monoclinic HfO2 in P21/c, interstitial C, net spin 0 μB at charge +4 and 1 μB at charge +3, in a metastable form at charge +4 by HSE06 (remark: one charge is never the lowest (negative U); the host also self-traps holes; such barriers missed their lab check, and real ones can be far lower) → classical hole capture barrier at charge +3 from the configuration coordinate diagram 0.01 eV, activation barrier for capture of a hole at charge +3, Marcus model 0.02 eV